[r2SCAN with HSE06 band edges] ordered ZnSnAs0.5P1.5 (C2, No. 5), Sn_Zn defect, optimal growth conditions for forming the defect: defect formation energy of the +2 charge state for EF at the valence band edge = -0.52 eV, defect formation energy of the +1 charge state for EF at the valence band edge = 0.69 eV, defect formation energy of the 0 charge state for EF at the valence band edge = 1.91 eV, defect formation energy of the -1 charge state for EF at the valence band edge = 3.72 eV, defect formation energy of the -2 charge state for EF at the valence band edge = 5.25 eV
[r2SCAN with HSE06 band edges] magnesium bismuth nitride Mg3BiN (Pm-3m, No. 221), N_i defect, optimal growth conditions for forming the defect: defect formation energy of the +1 charge state for EF at the valence band edge = 2.95 eV, defect formation energy of the 0 charge state for EF at the valence band edge = 2.73 eV, defect formation energy of the -1 charge state for EF at the valence band edge = 3.20 eV, defect formation energy of the -2 charge state for EF at the valence band edge = 5.12 eV
[r2SCAN+rVV10 with HSE06 band edges] BaSb2Se4 (P21/c), Te on Sb's site, site 4e at 0.01 0.51 0.36, in the growth that favours it most: defect formation energy of the +1 charge state for EF at the valence band edge = -0.38 eV, defect formation energy of the -1 charge state for EF at the valence band edge = 1.43 eV
[r2SCAN+rVV10 with HSE06 band edges] C7H10Al3FNO12P3 (P-1, No. 2), V_C defect, 2i site, fractional coordinates 0.08, 0.24, 0.3, in equilibrium with the competing phases the host would decompose into (remark: further charges may be stable): defect formation energy of the 0 charge state for EF at the valence band edge = 0.43 eV, defect formation energy of the -1 charge state for EF at the valence band edge = 6.08 eV